Simulation summary

When the oxygen vacancy (V_O) close to the interface of gallium-terminated GaAs(001) with HfO<sub>2</sub> (0.4 Å into the amorphous HfO2 from interface 2, the lower cation-terminated (001) face of GaAs against HfO2, at a site bonded to 2 Ga + 1 Hf) is calculated with HSE06 hybrid DFT (remark: one site in one model; one charge is only metastable; this method missed its lab check; includes rebonding), the E<sub>T</sub>,vert(+1→0) − E<sub>V</sub>(GaAs) is 0.73 eV, the lattice relaxation energy following the vertical +1 → 0 transition is 0.95 eV and the mass-weighted distortion ΔQ (+1/0) is 5.8 amu^½ Å.